| Compound | Case | Theory | Remark | Energy of the transition state relative to the neutral passivated site alone and a hole at the valence edge of Si0.75Ge0.25 [eV] | Energy of the final state relative to the neutral passivated site alone and a hole at the valence edge of Si0.75Ge0.25 [eV] |
|---|---|---|---|---|---|
| Ge2Si≡Si• center near the interface of HfO2/SiO2 with Si0.75Ge0.25(001) coherently strained to Si | 0.6 Å into the Si0.75Ge0.25 from interface 4, the lower (001) face of Si0.75Ge0.25 against SiO2, total charge +1, reaction: Si-H → bare Si + H in a nearby bond | DFT-r2SCAN | one path at one site in one model; the same calculation in HSE06 missed its lab check | 2.72 | 1.99 |